Computed values

## RhCo (P2/m)
PET-OMat-S (machine-learned potential) results
ΔH_f: 0.1 eV/atom

## SrMgPd, (100)-cut slab, thickness of about 8 Å, with substitution of the outermost Pd by Ni
HISS results
computed E_g: 0.0 eV

## PdIn6 (P4/mmm, No. 123), V_In× center (site 2 of 3), palladium-rich, 28 atoms/cell
r²SCAN+SOC results
remark: doubtful
defect formation enthalpy ΔH_f: 0.2 eV

## Ca2Cu4AlGe3 (P-4m2), neutral Ge vacancy (5-fold site), 30-atom cell
LDA results
N(E) within ~0.4 eV of E_F: 0.406 states/eV per atom

## ordered Hf4.5Zr6.5TaN12 (P31m, No. 157), pair in the middle configuration
r²SCAN results
remark: doubtful: the reference from which the result counts may be unsound
pair interaction energy (negative = attractive): -0.034 eV

## Mo3Cr2N5 (P-6m2, No. 187), V_N× center (next to 6 Cr), relative to the pure elements, supercell of 40 atoms
PET-MAD-S 1.6 (machine-learned potential) results
defect formation enthalpy ΔH_f: 1.4 eV

## ZrBrCl (R3m), sheet, 4 layers
N12-SX results
computed minimum direct energy gap: 0.943 eV

## SrCa2Au (P4/mmm)
PBEsol results
N(E) within ~0.4 eV of E_F: 0.887 states/eV per atom

## Y4ScP5 (I4/m, No. 87), Y_i× center, cell size N_atoms = 30
r²SCAN results
N(E) within ~0.4 eV of E_F: 0.236 states/eV per atom

## HfCo2Ga5(100) slab (I4/mmm, No. 139), 3.9-Å-thick slab
r²SCAN results
total magnetic moment per atom: 0.3 μB/atom

## ordered Cd0.2Zn0.8S0.8Se0.2(100) slab (I-4m2, No. 119), 5.8-Å-thick slab
r²SCAN+D4 results
surface energy γ: 0.6 J/m2

## CuAgB2C8N8 (F-43m, No. 216)
evGW0@PBEsol results
50th-percentile optical transition energy: 10.79 eV

## HBiSe2O6 (Cmc21, No. 36), 2D sheet, 3L
r²SCAN+D3(BJ) results
remark: doubtful
conduction band minimum below the vacuum level: 2.4 eV

## LaPdSn(001) slab (Pnma, No. 62), 4.0-Å-thick slab
optB88-vdW results
work function: 2.5 eV

## ordered Ru2Si2.25Ge0.75 (C2, No. 5)
r²SCAN results
atomic volume: 14 A^3/atom

## SrCuGa6 (P4/mmm, No. 123), V_Sr× center, cell size N_atoms = 32
r²SCAN results
N(E) within ~0.4 eV of E_F: 0.235 states/eV per atom

## ordered Hf1.5Ti0.5BiP (P3m1, No. 156)
HSE06 results
bulk elastic modulus: 120 GPa

## SrRhIrGe2 (I-4m2)
PBEsol results
N(E) within ~0.4 eV of E_F: 0.318 states/eV per atom

## Ca2Pt4ZnSi3 (P-4m2, No. 115), V_Pt× center (site 1 of 3), relative to the pure elements, supercell of 40 atoms
r²SCAN results
defect formation enthalpy ΔH_f: 1.7 eV

## Hf4RuRh3(100) slab (I4/mmm, No. 139), 6.8-Å-thick slab
r²SCAN results
surface energy γ: 1.8 J/m2

## Ba2P7Br (P21/m, No. 11), V_P× center (site 5 of 5), relative to the pure elements, supercell of 40 atoms
vdW-DF2 results
remark: doubtful: it includes the strain energy of another functional's geometry
defect formation enthalpy ΔH_f: 1.3 eV

## HfPd3Al2 (P-3m1, No. 164)
SevenNet-0 (machine-learned potential) results
remark: without LO-TO splitting
highest optical phonon frequency at Γ: 310 cm^-1

## RhHg2 (P4/mmm)
MS1 results
N(E) within ~0.4 eV of E_F: 0.416 states/eV per atom

## β-Ga2O3 (C2/m), Ni substituting for Ga (6-fold site), 8.33% Ni
HISS results
computed E_LUMO − E_HOMO: 3.318 eV
total magnetic moment per cell: 1 Bohr magnetons
largest local spin magnetic moment μ_spin: 0.889 Bohr magnetons

## Rb11SrK4Zn8Ge8 (Cm)
r²SCAN results
remark: doubtful
largest local spin magnetic moment μ_spin: 0.016 Bohr magnetons

## NiTeO4 (Imma), neutral Li interstitial, 24-atom cell
PBEsol+DMFT results
remark: not the ground state
largest long-lived d-shell local moment in the paramagnetic state: 1.882 Bohr magnetons
maximum equal-time d-shell moment: 1.919 Bohr magnetons

## SrTl(110) slab (Pm-3m, No. 221), 11.4-Å-thick slab
PBEsol results
work function: 3.0 eV

## Ti3TaC2 (P63/mmc, No. 194), F_C center, 1 out of 16
vdW-DF3-opt1 results
N(E) within ~0.4 eV of E_F: 0.635 states/eV per atom

## Sr2Cu3O5 (Cmmm, No. 65)
r²SCAN+D3(BJ) results
N(E) within ~0.2 eV of E_F: 0.308 states/eV per atom

## B3P2Sb (P3m1, No. 156), V_P× center (site 4 of 4), cell size N_atoms = 48
HISS results
total magnetic moment per cell: 1 Bohr magnetons

## W4Cr5 (I4/mmm, No. 139)
MACE-MPA-0 (machine-learned potential) results
second-order elastic constant C44: 97.75 GPa
Hill-averaged Poisson ratio: 0.327
longitudinal acoustic velocity (polycrystalline average): 5.832 km s⁻¹
transverse sound velocity v_t of the polycrystalline aggregate: 2.957 km s⁻¹
Debye temperature from elastic constants: 410.6 K

## NaMoF6(001) slab (Fm-3m, No. 225), 4.2-Å-thick slab
r²SCAN results
mean NN distance: 1.925 Å
film thickness (nucleus to nucleus): 3.663 Å
minimum atomic pair distance r_min: 1.832 Å